Relaxed structures from a DFT study of interstitial O at the As core of the Lomer edge dislocation in GaAs (F-43m)

They can include metastable forms and reference structures, such as a clean host or a free molecule. Learned potentials proposed many of the starting structures, and made any amorphous part.

The defect in the dipole's cell (As280Ga280O), relaxed in r2SCAN:
561
Lattice="19.9079 -20.1493 -2.0116 19.9108 20.1493 1.9971 0 0 16.0337" pbc="T T T"
Ga 19.95 -18.005 -0.008
As 22.043 -16.567 -0.009
As 18.073 -16.513 -0.008
Ga 20.439 -12.25 -0.008
Ga 24.431 -12.286 -0.009
Ga 16.546 -12.14 -0.005
Ga 12.629 -11.98 -0.006
As 26.511 -10.887 -0.009
As 18.532 -10.753 -0.006
As 22.453 -10.813 -0.009
As 10.612 -10.678 -0.006
As 14.637 -10.679 -0.006
Ga 8.633 -6.679 -0.003
Ga 12.599 -6.676 -0.006
Ga 16.498 -6.564 -0.007
Ga 20.369 -6.477 -0.008
Ga 24.384 -6.475 -0.008
Ga 28.486 -6.395 -0.002
Ga 32.587 -6.377 -0.01
As 10.615 -5.365 -0.004
As 6.729 -5.227 -0.003
As 14.504 -5.224 -0.006
As 18.357 -5.037 -0.007
As 22.323 -5.033 -0.005
As 26.38 -5.002 0.007
As 34.698 -4.974 -0.013
As 30.536 -4.862 -0.007
Ga 9.398 -1.24 -0.005
Ga 11.833 -1.239 -0.004
Ga 5.554 -0.825 -0.002
Ga 15.676 -0.82 -0.009
Ga 1.542 -0.744 -0.001
Ga 19.692 -0.731 -0.01
Ga 23.738 -0.697 -0.021
Ga 37.326 -0.699 -0.014
Ga 27.835 -0.631 -0.012
Ga 33.236 -0.62 -0.013
As 19.555 -19.405 1.997
Ga 18.291 -15.096 1.996
Ga 22.256 -15.143 1.996
As 20.328 -13.674 1.996
As 24.345 -13.74 1.994
As 16.476 -13.519 1.998
Ga 18.53 -9.359 1.998
Ga 22.454 -9.368 1.996
Ga 26.501 -9.397 1.995
Ga 10.614 -9.336 2
Ga 14.626 -9.334 1.998
As 8.605 -8.022 2.001
As 12.622 -8.019 1.998
As 16.578 -7.933 1.998
As 20.471 -7.9 1.997
As 24.464 -7.933 1.996
As 28.516 -7.885 2
Ga 10.615 -4.032 2
Ga 6.846 -3.866 2.001
Ga 14.387 -3.863 1.999
Ga 18.16 -3.622 1.996
Ga 22.129 -3.595 1.995
Ga 26.223 -3.521 1.993
Ga 34.833 -3.519 1.991
Ga 30.53 -3.363 1.993
As 8.792 -2.514 2
As 12.439 -2.514 2
As 5.122 -2.216 2.002
As 16.109 -2.211 1.996
As 20.048 -2.144 1.993
As 24.054 -2.115 1.992
As 36.994 -2.118 1.99
As 28.227 -2.028 1.996
As 32.83 -2.023 1.991
Ga 8.181 1.908 2.002
Ga 13.047 1.911 1.998
Ga 4.053 2.096 2.003
Ga 17.176 2.105 1.997
Ga 21.189 2.145 1.991
Ga 25.128 2.2 1.993
Ga 35.924 2.206 1.99
Ga 28.791 2.678 1.992
Ga 32.259 2.68 1.992
As 10.614 3.107 2
As 6.239 3.466 2.001
As 14.988 3.471 1.999
As 19.09 3.595 1.997
As 23.067 3.633 1.995
As 26.768 3.928 1.992
As 34.282 3.932 1.992
As 30.525 4.275 1.992
Ga 8.599 7.717 2.002
Ga 12.629 7.723 2.003
Ga 16.694 7.89 2.012
Ga 20.706 7.9 1.996
Ga 24.594 7.999 1.991
Ga 28.508 8.164 1.991
As 10.615 9.243 2.002
As 14.619 9.281 2.005
As 18.689 9.338 1.999
As 22.612 9.395 1.995
As 26.501 9.464 1.993
Ga 24.646 13.582 1.994
Ga 16.769 13.682 1.999
Ga 20.777 13.673 1.997
As 18.828 15.122 1.997
As 22.789 15.11 1.996
Ga 19.95 -18.005 4.001
As 22.043 -16.567 4
As 18.073 -16.513 4.001
Ga 20.438 -12.251 4
Ga 24.43 -12.286 3.998
Ga 16.545 -12.14 4.001
Ga 12.629 -11.98 4.004
As 26.51 -10.888 3.998
As 18.532 -10.754 4.001
As 22.452 -10.815 3.999
As 10.612 -10.678 4.005
As 14.637 -10.679 4.002
Ga 8.633 -6.679 4.005
Ga 12.597 -6.676 4.003
Ga 16.498 -6.563 4.002
Ga 20.367 -6.474 4
Ga 24.377 -6.469 3.998
Ga 28.47 -6.379 3.997
Ga 32.582 -6.375 3.997
As 10.614 -5.365 4.004
As 6.729 -5.226 4.005
As 14.503 -5.225 4.003
As 18.355 -5.035 4.001
As 22.318 -5.027 4
As 26.356 -4.976 3.998
As 34.695 -4.974 3.996
As 30.526 -4.855 3.997
Ga 9.399 -1.24 4.004
Ga 11.833 -1.239 4.004
Ga 5.553 -0.824 4.006
Ga 15.677 -0.819 4.002
Ga 1.541 -0.744 4.008
Ga 19.69 -0.741 4.001
Ga 23.724 -0.699 3.999
Ga 37.325 -0.699 3.994
Ga 27.82 -0.623 3.998
Ga 33.234 -0.621 3.996
As 7.75 0.527 4.006
As 13.48 0.53 4.002
As 3.677 0.693 4.007
As 17.553 0.698 4.001
As 21.581 0.748 4
As 25.622 0.813 4
As 35.43 0.817 3.994
As 29.282 1.342 3.997
As 31.77 1.343 3.996
Ga 10.615 4.633 4.004
Ga 6.401 4.908 4.006
Ga 14.828 4.915 4.002
Ga 18.879 5.012 4.001
Ga 22.848 5.05 4
Ga 26.678 5.299 3.998
Ga 34.372 5.305 3.996
Ga 30.525 5.575 3.997
As 8.58 6.212 4.005
As 12.649 6.214 4.003
As 16.789 6.42 4.002
As 20.812 6.476 4.001
As 24.664 6.626 3.999
As 28.514 6.832 3.998
As 32.535 6.835 3.996
Ga 10.62 10.744 4.008
Ga 14.635 10.771 4.004
Ga 18.691 10.784 4.002
Ga 22.614 10.788 4
Ga 26.514 10.808 3.999
As 16.68 12.222 4.003
As 20.674 12.25 4.001
As 24.566 12.214 3.999
As 12.627 12.28 4.005
Ga 22.984 16.522 4
Ga 19.015 16.553 4.002
As 21.096 18 4
As 19.556 -19.405 6.005
Ga 18.291 -15.096 6.005
Ga 22.256 -15.143 6.004
As 20.328 -13.674 6.004
As 24.345 -13.739 6.003
As 16.479 -13.516 6.005
Ga 18.53 -9.36 6.005
Ga 22.454 -9.369 6.002
Ga 26.501 -9.398 6
Ga 10.615 -9.335 6.009
Ga 14.626 -9.333 6.006
As 8.605 -8.021 6.01
As 12.623 -8.018 6.008
As 16.578 -7.933 6.006
As 20.471 -7.9 6.003
As 24.465 -7.933 6
As 28.517 -7.886 5.994
Ga 10.616 -4.032 6.008
Ga 6.846 -3.866 6.009
Ga 14.387 -3.863 6.007
Ga 18.16 -3.622 6.006
Ga 22.129 -3.595 6.004
Ga 26.223 -3.521 6.002
Ga 34.833 -3.519 6
Ga 30.53 -3.363 6.001
As 8.792 -2.513 6.008
As 12.439 -2.514 6.008
As 5.122 -2.216 6.011
As 16.109 -2.211 6.006
As 20.048 -2.144 6.009
As 24.054 -2.115 6.007
As 36.994 -2.118 5.999
As 28.227 -2.028 6
As 32.83 -2.023 6
Ga 8.181 1.908 6.01
Ga 13.047 1.911 6.006
Ga 4.053 2.096 6.012
Ga 17.176 2.105 6.004
Ga 21.189 2.145 6.009
Ga 25.128 2.2 6.007
Ga 35.924 2.206 5.998
Ga 28.791 2.678 6.003
Ga 32.259 2.68 6.001
As 10.614 3.106 6.008
As 6.239 3.465 6.01
As 14.987 3.471 6.006
As 19.089 3.595 6.005
As 23.067 3.633 6.006
As 26.768 3.928 6.005
As 34.282 3.932 6
As 30.525 4.276 6.002
Ga 8.598 7.716 6.008
Ga 12.631 7.72 6.005
Ga 16.694 7.889 5.992
Ga 20.705 7.9 6.005
Ga 24.594 7.999 6.007
Ga 28.508 8.164 6.004
As 10.616 9.239 6.007
As 14.619 9.28 6.001
As 18.689 9.338 6.005
As 22.612 9.395 6.003
As 26.501 9.464 6.004
Ga 24.646 13.583 6.003
Ga 16.767 13.682 6.006
Ga 20.776 13.673 6.006
As 18.826 15.122 6.006
As 22.789 15.11 6.004
Ga 19.952 -18.004 8.009
As 22.044 -16.566 8.008
As 18.076 -16.512 8.009
Ga 20.439 -12.25 8.009
Ga 24.43 -12.286 8.007
Ga 16.545 -12.141 8.01
Ga 12.63 -11.98 8.012
As 26.51 -10.887 8.005
As 18.532 -10.754 8.01
As 22.453 -10.813 8.007
As 10.613 -10.678 8.013
As 14.637 -10.679 8.011
Ga 8.634 -6.678 8.014
Ga 12.599 -6.675 8.012
Ga 16.499 -6.564 8.011
Ga 20.369 -6.477 8.008
Ga 24.385 -6.475 8.004
Ga 28.486 -6.396 7.996
Ga 32.588 -6.38 8.002
As 10.615 -5.364 8.012
As 6.728 -5.227 8.013
As 14.505 -5.224 8.012
As 18.357 -5.037 8.008
As 22.323 -5.033 8.005
As 26.381 -5.003 7.988
As 34.698 -4.975 8.004
As 30.536 -4.864 8
Ga 9.398 -1.24 8.012
Ga 11.833 -1.239 8.012
Ga 5.553 -0.825 8.015
Ga 15.676 -0.82 8.012
Ga 1.542 -0.744 8.016
Ga 19.692 -0.731 8.011
Ga 23.738 -0.697 8.02
Ga 37.326 -0.699 8.003
Ga 27.835 -0.631 8.008
Ga 33.236 -0.62 8.005
As 7.749 0.527 8.014
As 13.477 0.532 8.012
As 3.678 0.693 8.016
As 17.549 0.702 8.011
As 21.574 0.765 8.029
As 25.634 0.809 8.01
As 35.432 0.818 8.003
As 29.285 1.341 8.007
As 31.773 1.344 8.006
Ga 10.61 4.634 8.01
Ga 6.4 4.908 8.014
Ga 14.816 4.918 8.005
Ga 22.851 5.032 8.023
Ga 18.836 5.07 7.969
Ga 26.674 5.292 8.017
Ga 34.375 5.309 8.001
Ga 30.523 5.574 8.007
As 8.577 6.213 8.012
As 12.641 6.218 8.01
As 16.758 6.45 7.994
As 20.813 6.474 8.007
As 24.659 6.62 8.012
As 28.51 6.828 8.009
As 32.533 6.834 8.005
Ga 10.621 10.743 8.008
Ga 14.639 10.763 8.008
Ga 18.688 10.784 8.009
Ga 22.613 10.787 8.009
Ga 26.514 10.811 8.008
As 16.679 12.222 8.01
As 20.673 12.249 8.009
As 24.565 12.214 8.007
As 12.63 12.276 8.009
Ga 22.984 16.522 8.009
Ga 19.014 16.553 8.01
As 21.095 18 8.009
Ga 21.046 2.289 9.931
As 19.56 -19.405 10.014
Ga 18.292 -15.096 10.013
Ga 22.257 -15.143 10.012
As 20.329 -13.673 10.013
As 24.345 -13.738 10.011
As 16.478 -13.518 10.015
Ga 18.531 -9.361 10.014
Ga 22.456 -9.369 10.011
Ga 26.505 -9.398 10.009
Ga 10.615 -9.334 10.017
Ga 14.627 -9.333 10.015
As 8.606 -8.02 10.018
As 12.624 -8.018 10.016
As 16.579 -7.933 10.015
As 20.472 -7.901 10.012
As 24.469 -7.934 10.009
As 28.519 -7.883 10.008
Ga 10.619 -4.031 10.016
Ga 6.846 -3.867 10.016
Ga 14.393 -3.86 10.016
Ga 18.174 -3.624 10.012
Ga 22.16 -3.612 10.016
Ga 26.271 -3.565 9.988
Ga 34.837 -3.52 10.009
Ga 30.545 -3.373 10.003
As 8.792 -2.516 10.015
As 12.443 -2.513 10.017
As 5.123 -2.216 10.019
As 16.117 -2.208 10.018
As 20.075 -2.152 10.008
As 24.132 -2.189 9.971
As 28.265 -2.051 9.999
As 36.997 -2.118 10.007
As 32.836 -2.024 10.009
Ga 8.179 1.907 10.018
Ga 13.028 1.914 10.013
Ga 4.053 2.096 10.02
Ga 17.141 2.116 10.003
Ga 25.131 2.148 10.045
Ga 35.926 2.207 10.007
Ga 28.79 2.669 10.019
Ga 32.269 2.692 10.002
As 10.607 3.109 10.015
As 6.238 3.466 10.018
As 14.964 3.478 10.013
As 23.058 3.602 10.027
As 18.993 3.683 9.975
As 26.754 3.908 10.017
As 34.291 3.939 10.004
As 30.52 4.272 10.011
Ga 8.598 7.717 10.016
Ga 12.628 7.722 10.014
Ga 16.695 7.887 10.009
Ga 20.699 7.898 10.011
Ga 24.593 7.999 10.015
Ga 28.508 8.165 10.012
As 10.614 9.243 10.015
As 14.619 9.278 10.013
As 18.687 9.339 10.014
As 22.609 9.392 10.012
As 26.5 9.464 10.012
Ga 24.646 13.582 10.011
Ga 16.768 13.681 10.015
Ga 20.776 13.672 10.013
As 18.827 15.121 10.014
As 22.789 15.11 10.013
Ga 19.952 -18.004 12.018
As 22.044 -16.566 12.017
As 18.076 -16.512 12.017
Ga 20.44 -12.25 12.017
Ga 24.431 -12.285 12.016
Ga 16.545 -12.141 12.019
Ga 12.63 -11.98 12.02
As 26.511 -10.886 12.015
As 18.532 -10.754 12.018
As 22.454 -10.813 12.016
As 10.613 -10.678 12.02
As 14.637 -10.68 12.019
Ga 8.634 -6.678 12.022
Ga 12.6 -6.675 12.02
Ga 16.501 -6.562 12.019
Ga 20.371 -6.48 12.017
Ga 24.395 -6.478 12.015
Ga 28.485 -6.391 12.014
Ga 32.588 -6.379 12.014
As 10.617 -5.363 12.021
As 6.729 -5.227 12.021
As 14.506 -5.223 12.02
As 18.362 -5.037 12.018
As 22.331 -5.043 12.016
As 26.382 -4.993 12.015
As 34.699 -4.975 12.013
As 30.538 -4.86 12.014
Ga 9.392 -1.244 12.021
Ga 11.823 -1.243 12.021
Ga 24.042 -0.86 12.016
Ga 5.554 -0.825 12.023
Ga 15.645 -0.813 12.018
Ga 19.593 -0.804 12.017
Ga 1.544 -0.744 12.024
Ga 27.934 -0.658 12.014
Ga 37.332 -0.698 12.011
Ga 33.245 -0.617 12.013
As 7.749 0.527 12.023
As 13.457 0.536 12.019
O 22.81 0.507 12.011
As 3.679 0.693 12.024
As 17.509 0.718 12.018
As 25.816 0.77 12.017
As 35.441 0.817 12.011
As 21.125 1.024 12.016
As 29.339 1.33 12.014
As 31.811 1.363 12.013
Ga 10.609 4.635 12.021
Ga 6.4 4.908 12.023
Ga 14.812 4.92 12.019
Ga 22.841 5.037 12.017
Ga 18.843 5.061 12.018
Ga 26.675 5.292 12.015
Ga 34.374 5.307 12.012
Ga 30.524 5.574 12.014
As 8.577 6.214 12.021
As 12.639 6.22 12.02
As 16.761 6.443 12.019
As 20.809 6.477 12.018
As 24.658 6.617 12.016
As 28.51 6.828 12.015
As 32.534 6.835 12.013
Ga 10.621 10.744 12.02
Ga 14.639 10.764 12.02
Ga 18.688 10.783 12.019
Ga 22.612 10.786 12.016
Ga 26.515 10.812 12.016
As 16.679 12.221 12.019
As 20.672 12.249 12.018
As 24.564 12.213 12.015
As 12.63 12.277 12.02
Ga 22.984 16.522 12.017
Ga 19.016 16.553 12.018
As 21.097 18 12.017
As 19.556 -19.405 14.022
Ga 18.291 -15.096 14.022
Ga 22.257 -15.143 14.021
As 20.329 -13.673 14.021
As 24.345 -13.738 14.02
As 16.479 -13.516 14.025
Ga 18.531 -9.361 14.023
Ga 22.456 -9.368 14.02
Ga 26.505 -9.398 14.02
Ga 10.615 -9.335 14.024
Ga 14.627 -9.333 14.023
As 8.606 -8.021 14.025
As 12.624 -8.018 14.024
As 16.579 -7.933 14.023
As 20.472 -7.901 14.022
As 24.469 -7.934 14.021
As 28.519 -7.883 14.021
Ga 10.619 -4.031 14.026
Ga 6.846 -3.867 14.026
Ga 14.393 -3.861 14.024
Ga 18.173 -3.624 14.023
Ga 22.16 -3.613 14.016
Ga 26.272 -3.564 14.041
Ga 34.837 -3.519 14.017
Ga 30.545 -3.373 14.024
As 8.792 -2.516 14.026
As 12.443 -2.513 14.025
As 5.123 -2.216 14.027
As 16.117 -2.208 14.019
As 20.075 -2.152 14.026
As 28.266 -2.05 14.03
As 36.997 -2.118 14.015
As 32.836 -2.023 14.016
Ga 8.179 1.908 14.027
Ga 13.028 1.914 14.026
Ga 4.053 2.096 14.029
Ga 17.141 2.116 14.033
Ga 25.133 2.148 13.989
Ga 35.926 2.207 14.015
Ga 28.79 2.669 14.009
Ga 32.27 2.692 14.024
As 10.607 3.11 14.026
As 6.238 3.466 14.027
As 14.963 3.479 14.026
As 23.059 3.602 14.007
As 26.755 3.909 14.013
As 34.291 3.939 14.021
As 30.521 4.272 14.017
Ga 8.599 7.717 14.026
Ga 12.628 7.722 14.026
Ga 16.695 7.888 14.028
Ga 20.699 7.898 14.024
Ga 24.593 7.999 14.016
Ga 28.508 8.165 14.017
As 10.614 9.243 14.026
As 14.619 9.278 14.026
As 18.687 9.339 14.024
As 22.609 9.392 14.02
As 26.5 9.464 14.019
Ga 24.646 13.582 14.019
Ga 16.769 13.681 14.024
Ga 20.777 13.672 14.022
As 18.828 15.122 14.022
As 22.789 15.11 14.021
As 24.131 -2.189 14.062
Ga 21.047 2.288 14.102
As 18.994 3.682 14.061
As 7.749 0.527 16.031
As 13.477 0.532 16.027
As 3.678 0.693 16.033
As 17.549 0.702 16.024
As 21.574 0.765 16.005
As 25.634 0.809 16.023
As 35.432 0.818 16.019
As 29.285 1.341 16.021
As 31.773 1.344 16.02
Ga 10.61 4.635 16.032
Ga 6.4 4.909 16.031
Ga 14.816 4.919 16.034
Ga 22.851 5.032 16.011
Ga 26.674 5.292 16.013
Ga 34.376 5.309 16.024
Ga 30.523 5.574 16.02
As 8.578 6.214 16.031
As 12.641 6.219 16.031
As 16.758 6.45 16.044
As 20.813 6.474 16.028
As 24.659 6.62 16.019
As 28.51 6.828 16.02
As 32.533 6.834 16.021
Ga 10.621 10.745 16.031
Ga 14.639 10.764 16.031
Ga 18.689 10.784 16.029
Ga 22.613 10.787 16.024
Ga 26.515 10.811 16.023
As 16.68 12.222 16.029
As 20.673 12.249 16.026
As 24.565 12.214 16.023
As 12.631 12.277 16.03
Ga 22.985 16.522 16.025
Ga 19.016 16.553 16.027
As 21.097 18 16.025
Ga 18.836 5.07 16.067
